| Formula | Symmetry | Case | Method | Average outward relaxation of the first-neighbor shell around the defect [Å] | Largest atomic shift in the host crystal [Å] |
|---|---|---|---|---|---|
| K2RuF6 | P-3m1 | neutral point defect Vac_K, periodic cell with 27 atoms | r2SCAN | 0.054 | 0.115 |
| Tl2Cu2HfSe4 | C2/m | neutral Cu vacancy, 27-atom cell | r2SCAN | -0.035 | 0.092 |
| LaNi4Zn2 | I4/mmm | neutral point defect Vac_La, periodic cell with 28 atoms | r2SCAN | -0.100 | 0.374 |
| Ca2LaCu4Si4 | Immm | neutral Cu vacancy (4-fold site), 33-atom cell | r2SCAN | 0.001 | 0.094 |
| Ca2PtGe2 | C2/m | neutral point defect Vac_Ca (11-fold site), periodic cell with 30 atoms | r2SCAN | -0.009 | 0.126 |
| KAuSe2 | P4/mbm | neutral point defect Vac_Au, periodic cell with 32 atoms | r2SCAN | -0.491 | 0.525 |
| ZrTaC2 | C2/m | neutral Zr vacancy, 32-atom cell | PBEsol | 0.053 | 0.090 |
| MgCdZn2O4 | Pmm2 | neutral point defect Vac_O (next to 2 Mg and 2 Zn), periodic cell with 32 atoms | r2SCAN | -0.062 | 0.195 |
| PtPdAg14 | Amm2 | neutral point defect Vac_Ag (site 5 of 7), periodic cell with 32 atoms | r2SCAN | -0.032 | 0.079 |
| ordered Hf0.5Zr0.5N | P-6m2 | neutral point defect Vac_N, periodic cell with 48 atoms | r2SCAN | 0.036 | 0.085 |
| K2AuBr4 | P4/mmm | neutral point defect Au_Br, periodic cell with 28 atoms | r2SCAN | -0.401 | 0.887 |
| ZrPdNiSn | F-43m | neutral point defect Vac_Zr, periodic cell with 32 atoms | r2SCAN | 0.122 | 0.171 |